Calculations on 3C-SiC (F-43m) containing 3.0×10²¹ cm⁻³ of substitutional P_C (6.25% of the C sublattice) (periodic neutral impurities, r2SCAN lattice of the undoped host, spin-orbit coupling neglected) with LAK on r²SCAN geometries (remark: the same calculation in HSE06 missed its lab check) yield an optical (conductivity) effective mass of electrons of 0.411 mₑ and an unscreened plasma frequency of 3.19 eV.
Calculations on As-doped 4H-SiC (P6₃mc, 1.0×10²¹ cm⁻³, 2.08% of C sites substituted) (neutral dopant in a periodic supercell, hexagonal site with 4 Si neighbors, undoped r2SCAN lattice parameters, 3m site symmetry, without SOC) with TASK on r²SCAN geometries (remark: the same calculation in HSE06 missed its lab check; another form is close in energy, and other methods may prefer it) yield an optical (conductivity) effective mass of electrons of 0.424 mₑ and an unscreened plasma frequency of 1.81 eV.
Calculations on Ge (Fd-3m) with As on 3.12% of the Ge sites (1.4×10²¹ cm⁻³) (periodic array of neutral dopants, at the undoped r2SCAN lattice, no spin-orbit coupling, conduction band edge taken at L) with LAK on r²SCAN geometries (remark: the same calculation in HSE06 missed its lab check; the sampled k-points may miss some valleys) yield an optical (conductivity) effective mass of electrons of 0.217 mₑ and an unscreened plasma frequency of 2.94 eV.
Calculations on ZnO (space group P6_3mc) doped with 8.8×10²⁰ cm⁻³ of Nb replacing 2.08% of the Zn atoms (periodic array of neutral dopants, at the undoped r2SCAN lattice, site symmetry m, no spin-orbit coupling) with LAK on r²SCAN geometries (remark: the same calculation in HSE06 missed its lab check; another form is close in energy, and other methods may prefer it) yield an optical (conductivity) effective mass of electrons of 0.533 mₑ and an unscreened plasma frequency of 2.14 eV.
Calculations on hexagonal GaN (P63mc) with Si substituting for 6.25% of the Ga atoms (2.7×10²¹ cm⁻³) (periodic neutral impurities, r2SCAN lattice of the undoped host, spin-orbit coupling neglected) with r2SCAN meta-GGA (remark: the same calculation in HSE06 missed its lab check) yield an optical (conductivity) effective mass of electrons of 0.656 mₑ and an unscreened plasma frequency of 2.40 eV.
Calculations on InP (F-43m) with Si replacing 3.7% of the In atoms (7.3×10²⁰ cm⁻³) (without spin-orbit coupling, r2SCAN+rVV10 cell size and shape kept as before doping, periodically spaced neutral dopants) with r2SCAN meta-GGA (remark: the same calculation in HSE06 missed its lab check; the band is ill-defined at some k-points; the sampled k-points may miss some valleys) yield an optical (conductivity) effective mass of electrons of 0.260 mₑ and an unscreened plasma frequency of 1.96 eV.
With LAK on r²SCAN geometries, we obtain for As-doped 4H-SiC (P6₃mc, 3.0×10²¹ cm⁻³, 6.25% of Si sites substituted) (periodic supercell, dopant charge state q = 0, k site next to 4 C, undoped r2SCAN cell parameters, site point group 3m, SOC not included) (remark: the same calculation in HSE06 missed its lab check; another form is close in energy, and other methods may prefer it) an optical (conductivity) effective mass of electrons of 0.533 mₑ and an unscreened plasma frequency of 2.80 eV.
With TASK on r²SCAN geometries, we obtain for 3C-SiC (F-43m) containing 1.8×10²¹ cm⁻³ of substitutional Bi_C (3.7% of the C sublattice) (periodic neutral impurities, r2SCAN lattice of the undoped host, spin-orbit coupling neglected) (remark: the same calculation in HSE06 missed its lab check) an optical (conductivity) effective mass of electrons of 0.347 mₑ and an unscreened plasma frequency of 2.67 eV.